Computed values

Crystal; Symmetry; Theory; avg. NN distance at the Sn site (13 neighbors) [Å]
CoFeSn2; P21, #4; DFT (PBEsol); 2.859